Relaxed structures from a DFT study of CoCp(CO)2 adsorbed on Si(111), with one Cl on each top Si atom

They can include metastable forms and reference structures, such as a clean host or a free molecule. Learned potentials proposed many of the starting structures, and made any amorphous part.

A slab (C7Cl9CoH14O2Si54), relaxed in r2SCAN+rVV10 with the first 27 atoms held:
87
Lattice="11.531 0 0 -5.7655 9.9862 0 0 0 32" pbc="T T F"
H 1.921 1.11 5
H 5.765 1.11 5
H 9.609 1.11 5
H 0 4.439 5
H 3.843 4.439 5
H 7.687 4.439 5
H -1.922 7.767 5
H 1.921 7.767 5
H 5.765 7.767 5
Si 1.922 1.11 6.495
Si 5.766 1.11 6.495
Si 9.609 1.11 6.495
Si 0 4.438 6.495
Si 3.844 4.438 6.495
Si 7.687 4.438 6.495
Si -1.922 7.767 6.495
Si 1.922 7.767 6.495
Si 5.766 7.767 6.495
Si 0 0 7.28
Si 3.844 0 7.28
Si 7.687 0 7.28
Si -1.922 3.329 7.28
Si 1.922 3.329 7.28
Si 5.766 3.329 7.28
Si -3.844 6.657 7.28
Si 0 6.657 7.28
Si 3.844 6.657 7.28
Si 0.001 -0.001 9.629
Si 3.844 0.001 9.628
Si 7.688 -0.001 9.629
Si -1.921 3.328 9.628
Si 1.922 3.33 9.628
Si 5.767 3.33 9.628
Si -3.843 6.656 9.629
Si 0 6.656 9.629
Si 3.844 6.657 9.629
Si 0.001 2.218 10.415
Si 3.845 2.221 10.41
Si 7.689 2.219 10.414
Si -1.921 5.546 10.416
Si 1.923 5.548 10.417
Si 5.767 5.548 10.417
Si -3.842 8.876 10.415
Si 0.001 8.875 10.414
Si 3.845 8.876 10.417
Si 0 2.22 12.77
Si 3.845 2.221 12.763
Si 7.69 2.221 12.769
Si -1.92 5.544 12.772
Si 1.923 5.546 12.773
Si 5.767 5.546 12.773
Si -3.843 8.877 12.77
Si 0.002 8.877 12.77
Si 3.845 8.876 12.774
Si 1.925 1.111 13.534
Si 5.767 1.112 13.532
Si 9.611 1.11 13.541
Si 0.003 4.437 13.547
Si 3.846 4.436 13.546
Si 7.688 4.437 13.546
Si -1.92 7.765 13.534
Si 1.923 7.766 13.542
Si 5.768 7.766 13.542
Cl 1.949 1.122 15.596
Cl 5.744 1.123 15.594
Cl 9.611 1.112 15.604
Cl 0.017 4.426 15.605
Cl 3.846 4.429 15.606
Cl 7.676 4.426 15.605
Cl -1.917 7.751 15.602
Cl 1.919 7.767 15.607
Cl 5.776 7.768 15.607
H -3.225 9.266 17.889
H -0.539 9.277 17.855
O 1.799 3.391 18.386
O 5.936 3.421 18.355
C 2.636 2.641 18.632
C 5.113 2.66 18.615
C -2.575 9.568 18.695
C -1.171 9.575 18.677
Co 3.887 1.532 19.022
C 5.045 0.103 19.943
C 2.767 0.092 19.973
H 6.077 0.251 20.224
H 1.741 0.23 20.279
C 3.915 0.372 20.759
H 3.926 0.758 21.765

A slab (C7Cl9CoH14O2Si54), relaxed in r2SCAN+rVV10 with the first 27 atoms held:
87
Lattice="11.531 0 0 -5.7655 9.9862 0 0 0 32" pbc="T T F"
H 1.921 1.11 5
H 5.765 1.11 5
H 9.609 1.11 5
H 0 4.439 5
H 3.843 4.439 5
H 7.687 4.439 5
H -1.922 7.767 5
H 1.921 7.767 5
H 5.765 7.767 5
Si 1.922 1.11 6.495
Si 5.766 1.11 6.495
Si 9.609 1.11 6.495
Si 0 4.438 6.495
Si 3.844 4.438 6.495
Si 7.687 4.438 6.495
Si -1.922 7.767 6.495
Si 1.922 7.767 6.495
Si 5.766 7.767 6.495
Si 0 0 7.28
Si 3.844 0 7.28
Si 7.687 0 7.28
Si -1.922 3.329 7.28
Si 1.922 3.329 7.28
Si 5.766 3.329 7.28
Si -3.844 6.657 7.28
Si 0 6.657 7.28
Si 3.844 6.657 7.28
Si 0 0 9.628
Si 3.844 -0.001 9.628
Si 7.689 0 9.628
Si -1.922 3.329 9.629
Si 1.92 3.328 9.628
Si 5.765 3.329 9.629
Si -3.844 6.657 9.629
Si 0 6.656 9.628
Si 3.844 6.657 9.629
Si 0 2.218 10.419
Si 3.843 2.219 10.412
Si 7.688 2.219 10.415
Si -1.922 5.547 10.416
Si 1.922 5.546 10.414
Si 5.766 5.547 10.417
Si -3.843 8.877 10.414
Si 0.002 8.875 10.412
Si 3.845 8.876 10.415
Si 0.001 2.217 12.776
Si 3.841 2.22 12.765
Si 7.687 2.22 12.771
Si -1.922 5.547 12.772
Si 1.923 5.544 12.769
Si 5.764 5.548 12.773
Si -3.845 8.877 12.767
Si 0 8.877 12.765
Si 3.847 8.875 12.771
Si 1.924 1.107 13.545
Si 5.763 1.111 13.531
Si 9.607 1.108 13.543
Si 0 4.438 13.542
Si 3.845 4.436 13.545
Si 7.687 4.438 13.543
Si -1.922 7.768 13.534
Si 1.923 7.764 13.53
Si 5.768 7.766 13.546
Cl 1.927 1.105 15.606
Cl 5.738 1.102 15.593
Cl 9.602 1.102 15.608
Cl 0.002 4.441 15.607
Cl 3.845 4.419 15.604
Cl 7.688 4.438 15.606
Cl 1.935 7.749 15.598
Cl -1.917 7.793 15.596
Cl 5.784 7.774 15.605
H 1.274 9.618 17.769
H -0.076 7.302 17.941
O 3.806 2.372 18.353
O -3.942 8.734 18.367
C 4.074 1.283 18.611
C -2.88 9.098 18.619
C 0.722 9.259 18.623
C 0.017 8.048 18.715
Co -1.303 9.648 19.012
C 0.54 9.963 19.864
C -0.597 7.993 20.017
H 6.705 0.953 20.092
H -1.223 7.191 20.377
C -0.238 9.158 20.741
H -0.534 9.407 21.747

A slab (C7Cl9CoH14O2Si54), relaxed in r2SCAN+rVV10 with the first 27 atoms held:
87
Lattice="11.531 0 0 -5.7655 9.9862 0 0 0 32" pbc="T T F"
H 1.921 1.11 5
H 5.765 1.11 5
H 9.609 1.11 5
H 0 4.439 5
H 3.843 4.439 5
H 7.687 4.439 5
H -1.922 7.767 5
H 1.921 7.767 5
H 5.765 7.767 5
Si 1.922 1.11 6.495
Si 5.766 1.11 6.495
Si 9.609 1.11 6.495
Si 0 4.438 6.495
Si 3.844 4.438 6.495
Si 7.687 4.438 6.495
Si -1.922 7.767 6.495
Si 1.922 7.767 6.495
Si 5.766 7.767 6.495
Si 0 0 7.28
Si 3.844 0 7.28
Si 7.687 0 7.28
Si -1.922 3.329 7.28
Si 1.922 3.329 7.28
Si 5.766 3.329 7.28
Si -3.844 6.657 7.28
Si 0 6.657 7.28
Si 3.844 6.657 7.28
Si 0 0.001 9.628
Si 3.845 0.001 9.628
Si -1.921 3.327 9.629
Si 1.922 3.328 9.629
Si 5.766 3.328 9.629
Si -3.843 6.657 9.629
Si 0.001 6.657 9.629
Si 3.844 6.657 9.629
Si 1.922 9.985 9.627
Si 0.001 2.219 10.417
Si 3.845 2.219 10.417
Si 7.688 2.217 10.416
Si -1.921 5.546 10.414
Si 1.923 5.547 10.418
Si 5.767 5.546 10.415
Si -3.843 8.878 10.411
Si 0.001 8.876 10.415
Si 3.844 8.876 10.414
Si 0.001 2.217 12.773
Si 3.845 2.217 12.774
Si 7.688 2.214 12.772
Si -1.92 5.548 12.769
Si 1.923 5.547 12.775
Si 5.766 5.548 12.77
Si -3.843 8.878 12.763
Si 0.002 8.877 12.77
Si 3.843 8.877 12.769
Si 1.923 1.107 13.546
Si 5.766 1.108 13.547
Si 9.612 1.108 13.547
Si 0.001 4.436 13.542
Si 3.846 4.436 13.543
Si 7.69 4.434 13.533
Si -1.922 7.768 13.533
Si 1.923 7.767 13.542
Si 5.767 7.768 13.532
Cl 1.925 1.099 15.607
Cl 5.753 1.096 15.606
Cl 9.626 1.096 15.605
Cl -0.003 4.438 15.607
Cl 3.853 4.439 15.608
Cl 7.694 4.417 15.6
Cl -1.944 7.777 15.595
Cl 1.924 7.769 15.605
Cl 5.791 7.782 15.594
H 6.368 5.917 17.812
H -2.477 5.93 17.881
O 3.984 0.038 18.382
O 11.382 0.061 18.378
C 6.987 6.21 18.646
C -5.09 9.285 18.629
C -2.615 9.271 18.631
C -3.141 6.217 18.682
Co -3.86 8.156 19.02
C 6.515 6.707 19.911
C -2.738 6.715 19.972
H 5.479 6.844 20.179
H -1.718 6.859 20.293
C -3.898 6.977 20.745
H -3.929 7.351 21.755

A slab (C7Cl9CoH14O2Si54), relaxed in r2SCAN+rVV10 with the first 27 atoms held:
87
Lattice="11.531 0 0 -5.7655 9.9862 0 0 0 32" pbc="T T F"
H 1.921 1.11 5
H 5.765 1.11 5
H 9.609 1.11 5
H 0 4.439 5
H 3.843 4.439 5
H 7.687 4.439 5
H -1.922 7.767 5
H 1.921 7.767 5
H 5.765 7.767 5
Si 1.922 1.11 6.495
Si 5.766 1.11 6.495
Si 9.609 1.11 6.495
Si 0 4.438 6.495
Si 3.844 4.438 6.495
Si 7.687 4.438 6.495
Si -1.922 7.767 6.495
Si 1.922 7.767 6.495
Si 5.766 7.767 6.495
Si 0 0 7.28
Si 3.844 0 7.28
Si 7.687 0 7.28
Si -1.922 3.329 7.28
Si 1.922 3.329 7.28
Si 5.766 3.329 7.28
Si -3.844 6.657 7.28
Si 0 6.657 7.28
Si 3.844 6.657 7.28
Si 0.002 0.001 9.628
Si 3.845 0 9.629
Si 7.687 0.001 9.628
Si -1.921 3.329 9.629
Si 1.924 3.329 9.629
Si 5.765 3.328 9.628
Si -3.843 6.657 9.629
Si 0.001 6.657 9.629
Si 3.845 6.658 9.628
Si 0.002 2.22 10.415
Si 3.845 2.218 10.419
Si 7.688 2.219 10.414
Si -1.92 5.548 10.417
Si 1.924 5.548 10.415
Si 5.766 5.546 10.412
Si -3.841 8.876 10.415
Si 0.001 8.876 10.416
Si 3.845 8.878 10.411
Si 0.003 2.223 12.77
Si 3.845 2.22 12.777
Si 7.687 2.221 12.769
Si -1.92 5.546 12.773
Si 1.924 5.547 12.769
Si 5.768 5.544 12.765
Si -3.841 8.876 12.77
Si 0.001 8.876 12.772
Si 3.846 8.876 12.764
Si 1.922 1.108 13.542
Si 5.769 1.108 13.542
Si 9.612 1.11 13.53
Si 0.004 4.44 13.547
Si 3.846 4.44 13.546
Si 7.689 4.439 13.545
Si -1.92 7.765 13.543
Si 1.925 7.766 13.536
Si 5.768 7.763 13.529
Cl 1.916 1.104 15.607
Cl 5.774 1.107 15.607
Cl 9.613 1.127 15.597
Cl 0.02 4.449 15.606
Cl 3.847 4.444 15.607
Cl 7.675 4.446 15.603
Cl 5.743 7.744 15.591
Cl -1.92 7.765 15.606
Cl 1.946 7.763 15.598
H 5.308 9.633 17.77
H 2.626 9.654 17.938
O 6.002 5.448 18.38
O 1.878 5.611 18.367
C 5.205 6.239 18.632
C 2.734 6.336 18.624
C 4.717 9.345 18.624
C 3.315 9.358 18.713
Co 4.013 7.408 19.022
C 5.225 8.835 19.868
C 2.952 8.867 20.019
H 6.268 8.68 20.098
H 1.942 8.74 20.377
C 4.134 8.583 20.745
H 4.195 8.206 21.753

A slab (C7Cl9CoH14O2Si54), relaxed in r2SCAN+rVV10 with the first 27 atoms held:
87
Lattice="11.531 0 0 -5.7655 9.9862 0 0 0 32" pbc="T T F"
H 1.921 1.11 5
H 5.765 1.11 5
H 9.609 1.11 5
H 0 4.439 5
H 3.843 4.439 5
H 7.687 4.439 5
H -1.922 7.767 5
H 1.921 7.767 5
H 5.765 7.767 5
Si 1.922 1.11 6.495
Si 5.766 1.11 6.495
Si 9.609 1.11 6.495
Si 0 4.438 6.495
Si 3.844 4.438 6.495
Si 7.687 4.438 6.495
Si -1.922 7.767 6.495
Si 1.922 7.767 6.495
Si 5.766 7.767 6.495
Si 0 0 7.28
Si 3.844 0 7.28
Si 7.687 0 7.28
Si -1.922 3.329 7.28
Si 1.922 3.329 7.28
Si 5.766 3.329 7.28
Si -3.844 6.657 7.28
Si 0 6.657 7.28
Si 3.844 6.657 7.28
Si 0.001 0 9.629
Si 3.845 -0.001 9.629
Si 7.688 -0.001 9.629
Si -1.922 3.33 9.628
Si 1.923 3.329 9.628
Si 5.767 3.327 9.628
Si -3.843 6.658 9.628
Si 0.001 6.657 9.629
Si 3.845 6.657 9.629
Si 0 2.22 10.412
Si 3.846 2.219 10.413
Si 7.689 2.218 10.417
Si -1.921 5.549 10.415
Si 1.924 5.548 10.414
Si 5.768 5.545 10.413
Si -3.843 8.877 10.416
Si 0.002 8.876 10.417
Si 3.845 8.876 10.417
Si 0.001 2.222 12.765
Si 3.848 2.221 12.768
Si 7.69 2.219 12.773
Si -1.921 5.548 12.77
Si 1.925 5.547 12.768
Si 5.768 5.542 12.767
Si -3.841 8.878 12.772
Si 0.002 8.876 12.774
Si 3.844 8.877 12.774
Si 1.924 1.114 13.533
Si 5.768 1.109 13.541
Si 9.614 1.111 13.543
Si 0.003 4.44 13.538
Si 3.846 4.438 13.542
Si 7.691 4.437 13.545
Si -1.92 7.766 13.543
Si 1.925 7.764 13.544
Si 5.768 7.761 13.531
Cl 1.904 1.145 15.597
Cl 5.767 1.111 15.605
Cl 9.632 1.124 15.608
Cl 0.005 4.438 15.597
Cl 3.835 4.434 15.601
Cl 7.706 4.429 15.603
Cl 5.772 7.726 15.597
Cl -1.926 7.768 15.607
Cl 1.928 7.76 15.607
H 5.814 9.692 17.526
O -2.014 3.699 18.375
O 2.111 4.221 18.438
C 0.249 0.083 18.515
H 2.454 0.384 18.52
C -1.093 3.061 18.638
C 1.373 3.37 18.676
C 1.509 0.443 19.039
Co 0.272 2.107 19.047
H 9.744 0.249 19.418
C 10.81 0.379 19.52
C 1.325 0.915 20.39
C -0.048 0.856 20.693
H 2.108 1.271 21.039
H -0.516 1.153 21.618

A slab (C7Cl9CoH14O2Si54), relaxed in r2SCAN+rVV10 with the first 27 atoms held:
87
Lattice="11.531 0 0 -5.7655 9.9862 0 0 0 32" pbc="T T F"
H 1.921 1.11 5
H 5.765 1.11 5
H 9.609 1.11 5
H 0 4.439 5
H 3.843 4.439 5
H 7.687 4.439 5
H -1.922 7.767 5
H 1.921 7.767 5
H 5.765 7.767 5
Si 1.922 1.11 6.495
Si 5.766 1.11 6.495
Si 9.609 1.11 6.495
Si 0 4.438 6.495
Si 3.844 4.438 6.495
Si 7.687 4.438 6.495
Si -1.922 7.767 6.495
Si 1.922 7.767 6.495
Si 5.766 7.767 6.495
Si 0 0 7.28
Si 3.844 0 7.28
Si 7.687 0 7.28
Si -1.922 3.329 7.28
Si 1.922 3.329 7.28
Si 5.766 3.329 7.28
Si -3.844 6.657 7.28
Si 0 6.657 7.28
Si 3.844 6.657 7.28
Si 7.687 0 9.629
Si 11.53 -0.001 9.629
Si -1.923 3.33 9.628
Si 1.92 3.329 9.628
Si 5.765 3.328 9.627
Si -3.843 6.656 9.628
Si -0.001 6.657 9.629
Si 3.843 6.658 9.629
Si -1.923 9.985 9.628
Si -0.001 2.219 10.414
Si 3.842 2.218 10.41
Si 7.687 2.22 10.413
Si -1.921 5.548 10.419
Si 1.921 5.548 10.415
Si 5.766 5.547 10.412
Si -3.844 8.874 10.414
Si 0 8.876 10.415
Si 3.843 8.876 10.417
Si -0.005 2.219 12.769
Si 3.843 2.22 12.764
Si 7.688 2.22 12.767
Si -1.924 5.547 12.777
Si 1.921 5.549 12.77
Si 5.767 5.55 12.765
Si -3.846 8.873 12.769
Si 0 8.876 12.771
Si 3.844 8.877 12.773
Si 1.92 1.108 13.528
Si 5.765 1.11 13.532
Si 9.606 1.109 13.545
Si 0.001 4.437 13.541
Si 3.846 4.439 13.53
Si 7.684 4.436 13.546
Si -1.922 7.768 13.542
Si 1.923 7.767 13.542
Si 5.764 7.765 13.545
Cl 1.905 1.096 15.595
Cl 5.76 1.134 15.594
Cl 9.592 1.118 15.604
Cl 0.008 4.433 15.606
Cl 3.872 4.426 15.592
Cl 7.68 4.435 15.606
Cl 5.766 7.746 15.604
Cl -1.923 7.774 15.607
Cl 1.923 7.767 15.605
H 2.509 3.023 17.782
H 3.827 0.682 17.892
O 7.724 2.062 18.373
O 5.756 5.697 18.376
C 6.664 2.43 18.626
C 3.058 2.634 18.625
C 5.485 4.607 18.629
C 3.746 1.411 18.683
Co 5.088 2.985 19.017
C 3.253 3.303 19.884
C 4.363 1.315 19.981
H 2.868 4.278 20.138
H 4.98 0.496 20.318
C 4.023 2.465 20.737
H 4.326 2.683 21.748
